[VASP (PBEsol with hybrid band edges)] crystal of silicon grown at 900 °C with thallium impurities at a density of 10^15.3 cm⁻³: log₁₀(p/cm⁻³) = 15.27, acceptor transition level relative to the VBM = 0.143 eV, dopant supersaturation = 0.555 eV
[our DFT code (r²SCAN)] GaAs doped to 10^18.3 cm⁻³ with beryllium, grown at 575 °C in 10^−0.5 bar of hydrogen with the anion chemical potential a fraction 0.5 of the way from the anion-poor to the anion-rich limit, and subsequently annealed at 575 °C: log₁₀(p/cm⁻³) = 18.30, acceptor transition level relative to the VBM = 0.0202 eV, log10 dopant solubility [cm^-3] = 20.33, dopant supersaturation = -0.754 eV
[our DFT code (r²SCAN)] 4H-SiC, doped with 10^17.5 cm⁻³ Al, grown at 1400 °C with anion share 1: log₁₀(p/cm⁻³) = 17.09, dopant supersaturation = -1.35 eV
[VASP (PBEsol)] GaP, doped with 10^17 cm⁻³ C, grown at 900 °C with anion share 0: log₁₀(p/cm⁻³) = 16.98, acceptor transition level relative to the VBM = 0.0392 eV, log10 dopant solubility [cm^-3] = 16.14, dopant supersaturation = 0.203 eV
[HSE (33% exact exchange) defect energies with mass action] CuGaSe2 with 10^20.7 zinc dopant atoms per cubic centimetre, synthesized at 950 °C with the anion share set to 1 and the copper share to 1: log₁₀(p/cm⁻³) = 20.00, log₁₀(compensating charge density/cm⁻³) = 20.31, dopant supersaturation = -0.0404 eV
[our DFT code (r²SCAN)] GaAs doped to 10^19.3 cm⁻³ with zinc, grown at 600 °C in 10^−1 bar of hydrogen with the anion chemical potential a fraction 0.8 of the way from the anion-poor to the anion-rich limit, and subsequently annealed at 400 °C: log₁₀(p/cm⁻³) = 19.30, log₁₀(compensating charge density/cm⁻³) = 14.08, dopant supersaturation = -0.408 eV
[VASP (PBEsol with hybrid band edges)] 10^17.45 cm⁻³ Cd-doped InSe from growth at 650 °C and anion share 0.77: log₁₀(p/cm⁻³) = 0.9330, log₁₀(compensating charge density/cm⁻³) = 17.87, log10 dopant solubility [cm^-3] = 18.45, dopant supersaturation = -0.288 eV
[VASP (PBEsol with hybrid band edges)] ZnTe, doped with 10^16.5 cm⁻³ P, grown at 700 °C with anion share 0.6: log₁₀(p/cm⁻³) = 16.60, acceptor transition level relative to the VBM = 0.0447 eV, dopant supersaturation = -0.636 eV
[VASP (PBEsol)] 10^20.1 cm⁻³ Hg-doped GaAs from growth at 900 °C and anion share 0.42: log₁₀(p/cm⁻³) = 20.10, dopant supersaturation = 0.554 eV
[VASP (PBEsol with hybrid band edges)] Ga-doped SiGe (35% Ge, [Ga] = 10^20 cm⁻³) grown at 700 °C: log₁₀(p/cm⁻³) = 20.00, log₁₀(compensating charge density/cm⁻³) = 15.54, log10 dopant solubility [cm^-3] = 19.61, dopant supersaturation = 0.166 eV
[VASP (PBEsol with hybrid band edges)] SiGe alloy (Ge content: 30%, B concentration: 10^18/cm³, growth: 900 °C in 10^−1.5 bar hydrogen, post-growth anneal: 725 °C): log₁₀(p/cm⁻³) = 17.95, acceptor transition level relative to the VBM = 0.0213 eV, dopant supersaturation = -0.434 eV
[VASP (PBEsol with hybrid band edges)] 10^19.3 cm⁻³ Na-doped SnSe from growth at 570 °C and anion share 1: log₁₀(p/cm⁻³) = 19.50, log₁₀(compensating charge density/cm⁻³) = 14.95, dopant supersaturation = -0.307 eV
[HSE (33% exact exchange) defect energies in mass action] CdTe–ZnTe alloy (50% ZnTe) doped with Li to 10^20.6 cm⁻³, grown at 1000 °C, anion share 1 and a hydrogen partial pressure of 10^0 bar, with a post-growth anneal at 600 °C: log₁₀(p/cm⁻³) = 19.53, log₁₀(compensating charge density/cm⁻³) = 19.87, log10 dopant solubility [cm^-3] = 20.84, dopant supersaturation = -0.0384 eV
[our DFT code (r²SCAN)] GaP–10% GaAs solid solution with 10^19.1 cm⁻³ Be doping, grown at 1000 °C (anion share 0.45): log₁₀(p/cm⁻³) = 19.10, dopant supersaturation = -0.655 eV
[our DFT code (r²SCAN)] 10^20.7 cm⁻³ Nb-doped WS2 from growth at 1100 °C and anion share 0.55: log₁₀(p/cm⁻³) = 20.70, dopant supersaturation = -0.0198 eV
[VASP (PBEsol with hybrid band edges)] GaSb–GaAs alloy (45% GaAs) doped with Zn to 10^17.8 cm⁻³, grown at 450 °C, anion share 0.7 and a hydrogen partial pressure of 10^−1 bar, with a post-growth anneal at 450 °C: log₁₀(p/cm⁻³) = 17.75, log₁₀(compensating charge density/cm⁻³) = 12.64, dopant supersaturation = -0.626 eV
[our DFT code (r²SCAN)] 10^18.75 cm⁻³ Na-doped SnS from growth at 520 °C and anion share 1: log₁₀(p/cm⁻³) = 20.09, acceptor transition level relative to the VBM = 0.00141 eV, log₁₀(compensating charge density/cm⁻³) = 13.34, dopant supersaturation = -0.404 eV
[VASP (PBEsol with hybrid band edges)] WS2–25% MoS2 solid solution with 10^20.5 cm⁻³ Nb doping, grown at 1025 °C (anion share 0.75): log₁₀(p/cm⁻³) = 20.50, acceptor transition level relative to the VBM = 0.184 eV, dopant supersaturation = 0.0658 eV
[HSE (25% exact exchange in Si, 33% in Ge) defect energies with mass action] crystal of germanium grown at 900 °C with gallium impurities at a density of 10^20.5 cm⁻³: log₁₀(p/cm⁻³) = 20.50
[VASP (PBEsol)] ZnTe co-doped with 10^17 cm⁻³ P and 10^17.5 cm⁻³ S and grown at 900 °C with an anion share of 0.1: log₁₀(p/cm⁻³) = 18.01, log₁₀(compensating charge density/cm⁻³) = 13.99, dopant supersaturation = -0.730 eV
[VASP (PBEsol with hybrid band edges)] 10^15 cm⁻³ Li-doped CuI from growth at 150 °C and anion share 0.85: log₁₀(p/cm⁻³) = 18.58, acceptor transition level relative to the VBM = 0.150 eV, log₁₀(compensating charge density/cm⁻³) = 15.43, dopant supersaturation = -0.507 eV
[VASP (PBEsol with hybrid band edges)] ZnTe–CdTe alloy (10% CdTe) doped with P to 10^16.65 cm⁻³ and grown at 1000 °C, anion share 0.2 and a hydrogen partial pressure of 10^0 bar: log₁₀(p/cm⁻³) = 17.13, acceptor transition level relative to the VBM = 0.0452 eV, log10 dopant solubility [cm^-3] = 19.35, dopant supersaturation = -1.19 eV
[VASP (PBEsol)] Ga-doped GeSi (10% Si, [Ga] = 10^20 cm⁻³) grown at 800 °C: log₁₀(p/cm⁻³) = 20.00, log10 dopant solubility [cm^-3] = 20.87, dopant supersaturation = -0.582 eV
[our DFT code (r²SCAN)] CuGaO2 with 10^15 nitrogen dopant atoms per cubic centimetre, synthesized at 670 °C with the anion share set to 0.4 and the copper share to 1: log₁₀(p/cm⁻³) = 18.81, log10 dopant solubility [cm^-3] = 11.59, dopant supersaturation = 0.637 eV